We ran DFT-LDA on In4PSb3 (R3m) and found that its formation energy is -0.1 eV/atom.

When Ti3Cu4Ga2 (P-62m) is calculated with vdW-DF3-opt1, the formation energy is -0.3 eV/atom.

We ran PET-OMat-S (machine-learned potential) on Nb2Se5 (C2/c, No. 15) and found that its formation energy is -0.5 eV/atom.

When P3SeY4 (I4/mmm, No. 139) is calculated with HSE06 hybrid DFT (remark: doubtful: it includes the strain energy of another functional's geometry), the formation energy is -2.0 eV/atom.

When AgIrNbPt (Pmmm, No. 47) is calculated with r2SCAN meta-GGA, the formation energy is -0.2 eV/atom.

When Se5SnTeZr2 (Cm, No. 8) is calculated with r²SCAN+D3(BJ), the formation energy is -1.1 eV/atom.

We ran PET-OMat-S (machine-learned potential) on AlGeSc (P-62m, No. 189) and found that its formation energy is -0.5 eV/atom.

We ran DFT (PBEsol) on B2Co3Ga2 (Cmmm, No. 65) and found that its formation energy is -0.3 eV/atom.

We ran HSE06 hybrid DFT on La2PdSi (Amm2, No. 38) and found that its formation energy is -0.9 eV/atom.

We ran MACE-MPA-0 (machine-learned potential) on BaO6Sr5 (P-62m, No. 189) and found that its formation energy is -2.7 eV/atom.

When ordered Ta1.5Nb0.5Ni (Amm2, No. 38) is calculated with HSE06 hybrid DFT, the formation energy is -0.1 eV/atom.

When Hf2SnS2Se4 (P3m1) is calculated with DFT-LDA (remark: doubtful: it includes the strain energy of another functional's geometry), the formation energy is -1.1 eV/atom.

We ran r2SCAN meta-GGA on ordered YSc0.5In0.5N2 (Pmmm, No. 47) and found that its formation energy is -1.5 eV/atom.

We ran HSE06+D3(BJ) on ordered SnS1.5Te0.5 (Pmn21, No. 31) and found that its formation energy is -0.5 eV/atom.

When MgO8SnSrTi2 (Cm, No. 8) is calculated with DFT (PBEsol), the formation energy is -2.7 eV/atom.

We ran WC on Sr7CaN4 (R3m) and found that its formation energy is -0.9 eV/atom.